DFT results

formula  space group  functional  remark  vt (polycrystal) [km/s]  elastic Debye temperature θD [K]
monoclinic K₄InI₃Br₂  #12  PBEsol  -  1.391  135.9
tetragonal intermetallic CoMn₃Ni₄  #123  PBEsol  not the ground state  3.641  550.9